DFT results

| crystal | space group | theory | crystal density [g/cm^3] | energy above the convex hull of competing phases [meV/atom] | cohesive energy per atom [eV per atom] | density of states at the Fermi energy [per eV per atom] |
|---|---|---|---|---|---|---|
| W5Mo3TcSb | Cmcm | r2SCAN+rVV10 | 14.23 | 67 | 6.90 | 0.45 |